LDA gives HfO2 in the tetragonal P42/nmc structure with Cd replacing 6.25% of the cations, charge-balanced by vacancies on 3.12% of the O sites (stress-free, one quasi-random Hf30Cd2O62 cell) (remark: the same calculation in r2SCAN+rVV10 missed its lab check; the tetragonal cell is distorted, and is tetragonal only on average) an energy referenced to the polar Pca21 structure of 0.3 meV per formula unit.